Computed values

formula  space group  functional  result  measured
NaLiZnS2  P3m1  DFT (r2SCAN)  volumetric mass density 2.911 g/cc; ⟨dNN⟩ 2.440 Å; lattice constant a 3.944 Å; c lattice constant 6.752 Å; average Zn-site bond length (4 nearest neighbors) 2.392 Å  NaLiZnS2 (P-3m1): density = 2.885 g/cm³ (calculated from X-ray cell)
Al5GaPN2Sb3  Cm  DFT (r2SCAN)  volumetric mass density 4.315 g/cc; ⟨dNN⟩ 2.210 Å; lattice constant a 12.51 Å; lattice parameter b 3.871 Å; c lattice constant 10.93 Å; lattice angle β of the conventional cell 113.9 degrees  -
Al4N2PAs  Cm  DFT (r2SCAN)  volumetric mass density 3.255 g/cc; ⟨dNN⟩ 2.033 Å; lattice constant a 13.13 Å; lattice parameter b 3.494 Å; c lattice constant 6.065 Å; lattice angle β of the conventional cell 117.5 degrees  -
CrHf2NbN4  C2/m  DFT (PBEsol)  volumetric mass density 11.09 g/cc; ⟨dNN⟩ 2.143 Å; lattice constant a 10.03 Å; lattice parameter b 3.109 Å; c lattice constant 5.451 Å; lattice angle β of the conventional cell 100.5 degrees  -
BeCd3SeTe3  Amm2  hybrid DFT (HSE06)  volumetric mass density 5.557 g/cc; ⟨dNN⟩ 2.562 Å; lattice constant a 4.373 Å; lattice parameter b 8.802 Å; c lattice constant 12.55 Å; average Be-site bond length (4 nearest neighbors) 2.510 Å  -
CsNaI2O6  Pm  hybrid DFT (HSE06)  volumetric mass density 4.179 g/cc; ⟨dNN⟩ 1.988 Å; lattice constant a 4.661 Å; lattice parameter b 6.591 Å; c lattice constant 6.547 Å; lattice angle β of the conventional cell 92.67 degrees  -
CdS  P63mc  DFT (PBEsol)  volumetric mass density 4.835 g/cc; ⟨dNN⟩ 2.525 Å; lattice constant a 4.127 Å; c lattice constant 13.46 Å; average Cd-site bond length (4 nearest neighbors) 2.526 Å  CdS (greenockite, hexagonal, P63mc): density = 4.82 g/cm³
C8H6F4  P-1  r2SCAN+D3(BJ)  volumetric mass density 1.784 g/cc; ⟨dNN⟩ 1.214 Å; lattice constant a 4.168 Å; lattice parameter b 6.017 Å; c lattice constant 7.134 Å; mean first-shell distance at the F site 1.381 Å  -
Ga3PBiSb  P3m1  DFT (PBEsol)  volumetric mass density 5.935 g/cc; ⟨dNN⟩ 2.521 Å; lattice constant a 4.213 Å; c lattice constant 10.39 Å; average Bi-site bond length (4 nearest neighbors) 2.681 Å  -
WOs2Ga  P4/mmm  DFT (r2SCAN)  volumetric mass density 18.29 g/cc; ⟨dNN⟩ 2.637 Å; lattice constant a 3.011 Å; c lattice constant 6.352 Å; average Os-site bond length (14 nearest neighbors) 2.832 Å  -
CrS2  I-42d  rev-vdW-DF2  volumetric mass density 3.023 g/cc; ⟨dNN⟩ 2.172 Å; lattice constant a 5.100 Å; c lattice constant 9.809 Å; minimum distance from Cr to any other atom 2.172 Å  -
ScHfGa4  F-43m  DFT (r2SCAN)  volumetric mass density 8.262 g/cc; ⟨dNN⟩ 2.762 Å; lattice constant a 7.391 Å; average Ga-site bond length (6 nearest neighbors) 2.613 Å  -